Calculated properties

Within DFT-r2SCAN, B10 Ca2 Ni1 (space group Pbam) is found to have an optical dielectric constant (real part, 633 nm) of 10 and an imaginary part of the relative permittivity at 633 nm of 18.
Within DFT-HSE06, Hg2 K2 O1 Rb2 (space group C2/m) is found to have a calculated band gap with SOC of 0.00 eV.
Within r2SCAN+U, NiRhF6 (space group Fm-3m) is found to have a me* of 9.30 m₀.
Within r2SCAN with spin–orbit coupling, Hf4 La8 Mg1 O20 (space group Pm) is found to have a spin splitting of the valence band of 9 meV, a k-linear spin-splitting coefficient of the valence band of 0.14 eV Å, a conduction-band spin splitting of 31 meV and a CB spin-splitting coefficient α of 0.30 eV Å.
ordered Ba0.5Ca0.5O (space group Pnma) was studied in r2SCAN shifted to the HSE06 gap, where its refractive index extrapolated to infinite wavelength equals 1.90, its ε_inf equals 3.61, its real refractive index (589 nm) equals 1.94, its birefringence Δn at long wavelengths equals 0.029, its birefringence Δn at 589 nm equals 0.032 and its νd equals 34.
Within DFT-r2SCAN, YPdZnIn (space group F-43m) is found to have an average volume per atom of 19.4 Å³/atom.
Hf1 Ir4 Si3 Y2 (space group P-4m2) was studied in DFT-r2SCAN, where its calculated band-gap energy equals 0.00 eV.
Within DFT-r2SCAN, Co1 Ir2 La8 (space group C2/m) is found to have a ρλ along the worst axis of 40.7 ×10⁻¹⁶ Ω m².
C10H8BrN3O2 (space group P-1) was studied in r2SCAN+rVV10, where its energy above hull (E_hull) equals 411 meV per atom, its crystal binding energy relative to isolated atoms equals 4.91 eV per atom and its ρ equals 1.90 g/cc.
Co2 Zn1 Zr1 (space group Fm-3m) was studied in DFT-r2SCAN, where its logarithmic volume derivative of the magnetic moment equals 2.21 and its bulk modulus equals 128 GPa.
Within DFT-r2SCAN, Ag1 Na5 S7 Si2 (space group C2/c) is found to have a mean Bader effective charge QB of Na of 0.87 e, a mean Bader effective charge QB of Ag of 0.38 e, a mean Bader effective charge QB of Si of 2.68 e and a mean Bader effective charge QB of S of -1.44 e.
Cu2 Rb2 Se4 Th1 (space group C2/m) was studied in r2SCAN+rVV10 shifted to the HSE06 gap, where its refractive index extrapolated to infinite wavelength equals 2.45, its ε_inf equals 5.99, its real refractive index (589 nm) equals 2.69, its birefringence Δn at long wavelengths equals 0.228, its birefringence Δn at 589 nm equals 0.344 and its direct optical absorption onset E_onset at 1 μm⁻¹ equals 2.17 eV.